{"compound": "gaseous Mo(PH3)", "system": "name: (phosphine)molybdenum", "method": "r²SCAN-D4//ωB97X-D3(BJ)", "remark": "not checked against measurements", "vertical detachment energy (VDE) of the anion as a loosely bound fragment complex [eV]": 0.40}
{"compound": "α-cristobalite SiO2(101) with 4.9 single silanols per nm²", "system": "band of the Si-O stretch of OH bonded to Si (mixed with the bend of OH bonded to Si; motion of the slab's own bonds; 8 modes per cell) at the reacting site before the step O-H* + HfI4 → O-HfI3* + HI, 1.6 nm² cell", "method": "HSE06-D3(BJ)", "remark": "not checked against measurements", "infrared band strength per cell for out-of-plane polarisation [km/mol]": 650}
{"compound": "amorphous indium gallium zinc oxide with an atomic ratio of In:Ga:Zn = 10:1:1", "system": "O atom (neighbours Zn at 1.94 Å (which has 5 O), In at 2.17 Å (6 O), In at 2.18 Å (6 O), In at 2.38 Å (6 O)), defect-free, melt-quenched sample 5, broadened by 1 eV, energy scale aligned to the experimental peak of ZnO", "method": "LAK with a full core hole on r²SCAN geometries", "remark": "such values missed their lab check; a learned potential made the glass", "rising-edge energy at 0.25 Mb in the O K-edge absorption spectrum [eV]": 531.61, "O K-edge absorption centroid position in the 528–548 eV window [eV]": 538.08, "X-ray absorption peak energy Ep (O K edge, 1st of 3 peaks) [eV]": 533.4, "absorption peak position E_peak at the O K edge (peak 2 of 3) [eV]": 535.9, "O K-edge photoabsorption peak location (no. 3 of 3) [eV]": 538.6}
{"compound": "the gas-phase dissociative ionization e⁻ + VPhCl3 → VPhCl2⁺ (rearranged) + Cl + 2 e⁻", "method": "r²SCAN-D4//ωB97X-D3(BJ)", "remark": "not checked against measurements", "Eth (thermochemical, 0 K) [eV]": 11.29}
{"compound": "clean Rh(111) surface", "system": "surface Rh atom (bonded to 9 Rh, and to I and Ti of the adsorbate; 0.1 Å above the adsorbate-free surface's top heavy atom; one of 3 alike) beside reacted TiI4 (split into I3Ti (on Rh) and I (on Rh)), surface concentration Γ = 1.01 nm⁻²", "method": "r²SCAN ΔSCF on r²SCAN+rVV10 geometries", "remark": "its lab check passed, but had no case like this; other products may be lower", "Rh 3d5/2 core-level binding energy relative to EF (calibrated against one experimental peak) [eV]": 306.95, "ΔBE(Rh 3d5/2) vs. the substrate peak [eV]": -0.27, "initial-state component of the Rh 3d5/2 binding energy shift with respect to the substrate line [eV]": -0.39, "ΔBE_final(Rh 3d5/2) vs. substrate peak [eV]": 0.12}
{"compound": "InAl3P4", "space_group": "P-43m", "system": "Sc incorporated on the Al sublattice, atomically ordered alloy", "method": "r²SCAN with HSE06 band edges", "sole stable charge state [e]": 0.00}
{"compound": "the reactant complex of the gas-phase oxidative addition Rh(Me-amd)(CO) + HBr → RhH(Me-amd)Br(CO)", "system": "singlet; Me-amd: N,N'-dimethylacetamidinate", "method": "r²SCAN-D4//ωB97X-D3(BJ)", "remark": "not checked against measurements", "enthalpy relative to the separated reactants at 298 K [kJ mol⁻¹]": -80.5}
{"compound": "clean hexagonal La2O3(0001)", "system": "surface O atom (bonded to 3 La, and to B of the adsorbate; 0.1 Å above the adsorbate-free surface's top heavy atom) beside reacted B2H6 (rearranged), surface concentration Γ = 0.83 nm⁻²", "method": "r²SCAN ΔSCF on r²SCAN+rVV10 geometries", "remark": "its lab check passed, but had no case like this; other products may be lower; a little less sure, as it converged slowly", "O 1s binding energy (referenced to the vacuum level of the adsorbate-free surface, calibrated to one measured line) [eV]": 534.91}
{"compound": "AlAs (aluminium arsenide)", "space_group": "F-43m", "system": "silicon on the arsenic sublattice at the Al-core 30° Shockley partial dislocation, Burgers vector 1/6⟨112⟩, line along ⟨110⟩, glide plane (111), core structure: glide set, with its core atoms paired along the line, one defect per 16.1 Å of line", "method": "HSE06 on r²SCAN geometries", "remark": "the same calculation in r2SCAN missed its lab check in Si; includes the potential of a charged line, which depends on the cell", "binding energy to the dislocation (positive = attractive) for a mid-gap Fermi level, charge state +1 at the core and -1 in the bulk [eV]": 0.42, "binding energy to the dislocation in charge state -1 (positive = attractive) [eV]": 0.05}
{"compound": "a-In-Ga-O (cation ratio In:Ga = 3:1)", "system": "O atom (bonded to 2 In and 1 Ga at 1.85 to 2.09 Å), quenched sample no. 7, free of defects", "method": "HSE06 on r²SCAN geometries", "remark": "such values missed their lab check; a learned potential made the glass", "nuclear quadrupole coupling constant C_Q of ¹⁷O [MHz]": -3.93}
{"compound": "WSe2 (tungsten(IV) selenide)", "system": "primary knock-on selenium atom, 2H polytype, coordinated by 3 W, 150-atom supercell, T = 0 K, r2SCAN+rVV10 lattice parameters, recoil direction about 3° from [000-1] and 128° from the direction to a bonded neighbor, impact parameter 0.2 Å with the W atom 4.9 Å ahead", "method": "r²SCAN molecular dynamics", "largest single-atom E_kin excluding the struck atom, following a recoil of 51.4 eV [eV]": 22.7}
{"compound": "β-Si3N4(0001) with 6.0 NH2 and 6.0 NH per nm² after 6.0 NH2 per nm² were exchanged for Cl", "system": "one impact of a neutral 25 eV Ar atom, projectile launched perpendicular to the surface, aimed to miss hydrogen at height 0.7 Å by 0.08 Å and nitrogen at depth 0.1 Å by 0.49 Å, 0 K substrate, negative depths lie above the highest host atom", "method": "r²SCAN molecular dynamics", "remark": "one trajectory, not a mean", "E_kin of the slab at 35.9 fs [eV]": 5.44, "E_kin of the slab at 44.3 fs [eV]": 11.40, "E_kin of the slab at 87.8 fs [eV]": 6.43, "E_kin of the slab at 123.7 fs [eV]": 5.54, "E_kin of the slab at 169.5 fs [eV]": 7.60, "E_kin of the slab at 199.6 fs [eV]": 5.38}
{"compound": "the aqueous reaction CH3C(O)OOH + Si(OH)3(SiH(SiH3)2) → CH3COOH + Si(OH)3(OSiH(SiH3)2)", "system": "undissociated molecules at 1 mol/L in pure water, no explicit solvent", "method": "DLPNO-CCSD(T)/CBS//B3LYP-D4 plus ωB97M-V/SMD solvation", "remark": "checked against only a few measurements", "ΔG at 25 °C [kJ mol⁻¹]": -529.7}
{"compound": "the reaction O2* → 2 O* on Ir(211) precovered with 1.6 hfac per nm²", "system": "1.82 nm² cell, hfac: hexafluoroacetylacetonate", "method": "rev-vdW-DF2", "length of the breaking O-O bond at the TS [Å]": 1.52, "magnitude of the TS imaginary frequency with the slab atoms held fixed [cm-1]": 304, "total net Bader charge of the adsorbed species in the TS geometry [e]": -0.75, "ZPVE correction to the forward barrier height [eV]": -0.02}
{"compound": "amorphous InGaZnO4 with 6.9 OH/nm²", "system": "band of the antisymmetric W-F stretch of F bonded to W (the higher in wavenumber of 2 such; 2 modes per cell) at the reacting site after the step O-WF5* + H2O → O-WF4(OH)* + HF (earlier: WF6 binds at O-H and loses F as HF), in-plane cell area of 1.2 nm²", "method": "rev-vdW-DF2", "remark": "one small patch, and a learned potential made the glass; the product may have lower forms", "average interatomic distance in the bonds that stretch [Å]": 1.925}
{"compound": "Pca21 ZrO2 with S replacing 6.25% of the anions", "system": "zero stress, Zr32O60S4 supercell, homogeneous polarization switching via the tetragonal phase", "method": "DFT (PBEsol)", "remark": "not checked against measurements; the tetragonal structure is distorted", "barrier height for polarization switching [meV per formula unit]": 97.5, "relative energy of the reversed state (initial state = 0, dopants not redistributed) [meV per formula unit]": 0.0, "Ps = ΔP/2 along the c axis [μC/cm²]": 65.5}